r²SCAN run on Yb2TcH6 [Fm-3m] finished: density of states at the Fermi level = 1.20 per eV per atom
r²SCAN+rVV10 run on GaSn5Te6 [C2/m] finished: density of states at the Fermi level = 0.32 per eV per atom
r²SCAN run on CaSc2Ag3 [P4/mmm] finished: density of states at the Fermi level = 0.71 per eV per atom
r²SCAN run on ThZn2 [P6/mmm] finished: density of states at the Fermi level = 1.08 per eV per atom
r²SCAN run on Ba2Ga3Al6 [P-62m] finished: density of states at the Fermi level = 0.30 per eV per atom
r²SCAN run on Ti5Au2Al [I4/mmm] finished: density of states at the Fermi level = 0.49 per eV per atom
r²SCAN run on MnPd3Pt [Cmcm] finished: density of states at the Fermi level = 0.92 per eV per atom
r²SCAN run on Ti4Mo2Ga3C3 [C2/c] finished: density of states at the Fermi level = 0.33 per eV per atom
r²SCAN run on LaY2ScIn4 [R-3m] finished: density of states at the Fermi level = 0.59 per eV per atom
r²SCAN run on Pd7Te4 [P21212] finished: density of states at the Fermi level = 0.45 per eV per atom
r²SCAN run on Pd2SbTe3 [P-3m1] finished: density of states at the Fermi level = 0.48 per eV per atom
r²SCAN run on Ta2Ni2Rh [P4/mbm] finished: density of states at the Fermi level = 0.34 per eV per atom